Boron incorporated on the hafnium sublattice (BHf) in baddeleyite-type HfO2 was studied in r2SCAN, where its minimum B–O interatomic distance in charge state +3 equals 1.40 Å, its B off-site displacement, q = +3 equals 1.27 Å, its minimum B–O interatomic distance in charge state 0 equals 1.37 Å and its B off-site displacement, q = 0 equals 1.29 Å.

Within r2SCAN+rVV10, polar orthorhombic (Pca21) HfO2 with Ta on 12.5% of the cation sites and N on 6.25% of the anion sites (fully relaxed Hf28Ta4O60N4 supercell, one special quasi-random structure) is found to have a Bader charge of Ta (average) of 2.93 e, a Bader charge of Hf (average) of 2.72 e, a Bader charge of O (average) of -1.36 e and a Bader charge of N (average) of -1.64 e.

A Ga atom (bonded to 5 O; to 4 O without the defect; 3.85 Å from the defect) at an O vacancy holding one H (charge -1; as H on metal; the missing O was bonded to 1 In, 1 Ga and 1 Zn; nearest metals Zn at 1.6 Å, In at 2.0 Å, Ga at 2.5 Å, Zn at 3.1 Å and Zn at 3.5 Å) in a-InGaZnO4 (cooling rate 270 K/ps) was studied in r2SCAN (remark: not checked against measurements; a learned potential made the glass; it may ionize in a larger cell; metals trap two of the electrons, and in HSE06 such forms are almost never as stable as charge +1; includes a lasting rearrangement of the glass; without the cell's charged background, about 0.2 eV higher per unit of positive charge; with the core hole its sign may differ), where its Ga 1s BE shift (initial state only) vs. mean Ga BE of the defect-free film equals -0.26 eV and its Ga 1s binding energy shift in the initial-state approximation, relative to the same atom without the defect equals -0.57 eV.

Ta(CH3)4Cl* + H* → Ta(CH3)3Cl* + CH4* on Al-terminated Al3Ta(110) was studied in harmonic transition-state theory on RPBE//rev-vdW-DF2 (remark: a lower path, on which other bonds change too, may exist; a lower minimum lies just before the saddle), where its log10 of the forward reaction rate per site in s⁻¹ at unit coverages and 200 °C equals 9.2, its log10 of the forward reaction rate per site in s⁻¹ at unit coverages and 300 °C equals 10.0 and its log10 of the forward reaction rate per site in s⁻¹ at unit coverages and 400 °C equals 10.5.

one Fe atom on a substrate-free 1H-MoTe2 single layer with an isolated Te vacancy in the upper atomic plane of Te was studied in HSE06+rVV10 on r2SCAN+rVV10 geometries (remark: not checked against measurements; assumes that the spin changes freely), where its through-sheet diffusion barrier from above, starting at the landing site equals 2.85 eV and its Eb(bottom→top) through the sheet, referenced to the landing site equals 0.18 eV.

Within transition-state theory on ωB97M-V//r2SCAN+rVV10, the reaction C11H19O2* + H2O → Hthd + OH* at a full inhibitor layer of 2,2,6,6-tetramethyl-3,5-heptanedione (enol) (bound by Hthd + OH* → C11H19O2* + H2O; 1.4 per nm²) on amorphous SiO2 surface with an OH density of 4.1 nm⁻² (1.45 nm² supercell, gas pressure 10 Pa) (remark: r2SCAN+rVV10 missed its lab check on layers' densities and losses; one patch of a glass that a learned potential made; the loss may only thin the layer; the reference surface relaxed to a lower form; the slab has a lower form) is found to have a log10 of the net rate per site in s⁻¹ at 150 °C, for this reaction in the absence of competing ones of -10.5, a log10 of the net rate per site in s⁻¹ at 250 °C, for this reaction in the absence of competing ones of -8.4, a log10 of the net rate per site in s⁻¹ at 350 °C, for this reaction in the absence of competing ones of -7.0 and a log10 of the net rate per site in s⁻¹ at 450 °C, for this reaction in the absence of competing ones of -6.0.

Within RPBE//rev-vdW-DF2, Al(CH3)3* + RhCl(CO)2* → Al(CH3)3Cl* + Rh(CO)2* on RhAl(110) (Al/Rh termination) (remark: this method puts whole depositions too far uphill; a pose with a barely broken bond is lower) is found to have a reaction energy at infinite separation of the adsorbed species of -0.18 eV.

rock salt Ga0.75Sc0.25N with O on 12.5% of the anion sites and compensating vacancies on 4.17% of the cation sites (stress-free, one quasi-random Ga34Sc12N42O6 cell) was studied in LDA (remark: not checked against measurements), where its lattice constant a equals 4.253 Å.

Within transition-state theory on r2SCAN+rVV10, the reaction Hthd → C11H19O2* + H* (by C-H scission, with the H going to the surface's N; Hthd = 2,2,6,6-tetramethyl-3,5-heptanedione (enol)) on bare TiN(100) surface (1.78 nm² supercell, gas pressure 10 Pa) (remark: this method missed its lab check on sticking probabilities; with estimated vibrations) is found to have a log10 of the frequency factor for reaction of the adsorbed molecule in s⁻¹ at 250 °C of 14.4 and a common logarithm of the forward reaction rate coefficient (per second, from the adsorbed state) at 250 °C of -4.6.

Within LAK on r2SCAN geometries, an In atom (bonded to 5 O; 3.48 Å from the defect) at an O vacancy (charge +2; the missing O was bonded to 3 In; nearest metals In at 2.1 Å, In at 2.1 Å, In at 2.3 Å, In at 3.5 Å and In at 3.6 Å) in amorphous form of In2O3 (remark: such values missed their lab check, which had only other elements; a learned potential made the glass; includes a lasting rearrangement of the glass) is found to have a C_Q (e²qQ/h) of ¹¹⁵In of 305 MHz.

Sn–O bond cleavage in Sn(OH)3-OSn(OH)2CH3 (tin-oxo photoresist cluster model) by HCl in aqueous solution (with 3 extra waters treated explicitly, 1 mol L⁻¹ preassembled etchant, metal first coordinates the incoming group) was studied in ωB97M-V/SMD//B3LYP-D4 (remark: this method missed its lab check; includes the metal's uptake of water; the metal may hold too few waters; forms with a further bridge, which can be much lower, were left out), where its relative electronic energy of the pre-reactive complex (separated reactants set to zero) equals -133.5 kJ/mol, its electronic energy of the first transition state (Sn-Cl bond formation) relative to the separated reactants equals -118.4 kJ/mol, its ΔEel of the intermediate vs. separated reactants (scissile bond intact, new non-aqua ligand on the metal) equals -170.4 kJ/mol, its electronic energy of the second transition state (Sn–O bond breaking) with respect to the isolated reactants equals -136.7 kJ/mol and its ΔE_elec of the product complex vs. separated reactants equals -152.4 kJ/mol.

the attack of HF2⁻, accompanied by NH4⁺, that cleaves the Si–Ge bond of SiH2(GeH3)-GeH3 (a molecular model of SiGe) in water (reactants plus 3 explicit H2O, preformed etchant complex conc. 1 M, associative mechanism) was studied in r2SCAN-D4/SMD//B3LYP-D4 (remark: this method missed its lab check; in ωB97M-V/SMD it lies below a neighboring minimum, so is no barrier from that side), where its ΔG‡ of TS4 (H transfer) measured from the separated reactants at 25 °C equals 72.6 kJ/mol.

An ordered monolayer of the carboxylic acid C7H6O2 (R-COOH → RCOO* + ½ H2, R = phenyl) on bare W(110) (4.04 molecules per nm², 2 per cell) was studied in optB88-vdW on rev-vdW-DF2 geometries (remark: not checked against measurements), where its ΔE_rxn per molecule (vs uncoated surface + gas, negative if favourable) equals -2.68 eV.

Within LAK on r2SCAN geometries, an In atom (neighbours O at 2.01, 2.11, 2.13 and 2.22 Å; nearest metal In at 3.15 Å; 2.02 Å from the defect) at an O vacancy (charge +1; the missing O was bonded to 2 In and 1 Zn; nearest metals Zn at 2.0 Å, In at 2.0 Å, In at 2.0 Å, In at 3.6 Å and Zn at 3.6 Å) in amorphous In-Zn-O with In:Zn = 2:1 (remark: a learned potential made the glass; the structure isn't a minimum in HSE06; it may ionize in a larger cell; this form is never the stable one in HSE06) is found to have a local s spin magnetization inside the PAW sphere of 0.003 electrons, an atomic p spin population (PAW sphere) of 0.007 electrons and an atomic d spin population ρd within the PAW radius of 0.007 electrons.

the gas-phase ion-pair formation e⁻ + SiH2(NHMe2) → SiH2⁻ + HNMe2⁺ + e⁻ was studied in r2SCAN-D4//ωB97X-D3(BJ) (remark: not checked against measurements), where its 0 K thermochemical threshold energy equals 8.10 eV.

Within HSE06 on r2SCAN geometries, a Zn atom (bonded to 4 O; 4.00 Å from the defect) at interstitial H (charge -1; as a hydroxyl; nearest metals Ga at 2.3 Å, In at 2.4 Å, In at 2.4 Å, Zn at 2.5 Å and Ga at 2.5 Å) in In-Ga-Zn oxide (amorphous, 2:2:1 metal atomic ratio) (remark: such values missed their lab check; a learned potential made the glass; it may ionize in a larger cell; metals trap two of the electrons, and in HSE06 such forms are almost never as stable as charge +1) is found to have a ⁶⁷Zn quadrupole coupling C_Q (eQV_zz/h) of -24.5 MHz.